BiTaTe4 [Pmn21], (100) surface, 7.8 Å film; DFT-PBEsol; γ<sub>surf</sub>: 0.29 J/m^2
VW<sub>2</sub>NbS<sub>8</sub> [Pmm2]; r2SCAN+rVV10; electronic DOS in a window of about ±0.4 eV centered on the Fermi energy: 0.176 states/eV per atom; spin polarization ratio near the Fermi energy: -32.46 %; maximum spin magnetic moment on a single atom: 1.165 μB
ordered Mo<sub>0.5</sub>W<sub>0.5</sub>Si<sub>2</sub> [Cmmm]; DFT (LDA) (remark: doubtful); electronic DOS in a window of about ±0.2 eV centered on the Fermi energy: 0.085 states/eV per atom
Al3Ni2, (0001) film, about 10 Å thick, with Pt for the outermost Al; DFT-PBE; work function Φ: 4.50 eV